When the (110) surface of KVCl6 in F-43m (6.8 Å film) is calculated with PET-OMat-S (machine-learned potential), the surface energy is 0.0 J/m2.
We ran optB88-vdW on the S_Pt⁰ defect (next to 4 Se and 2 Te) in Pt4SSe5Te2 in Pm, No. 6 (24-atom host supercell, chemical potentials taken from the elemental phases) (remark: doubtful: it includes the strain energy of another functional's geometry) and found that its formation energy is 1.1 eV.
We ran HSE06 on magnesium methanide in P-3m1, No. 164 and found that its density of states within about 0.4 eV of the Fermi level is 0.258 states/eV per atom.
We ran PET-OMAD-S (machine-learned potential) on the (001) surface of Mo2RuTe4 in P-1 (14.1 Å film) and found that its surface energy is 0.2 J/m2.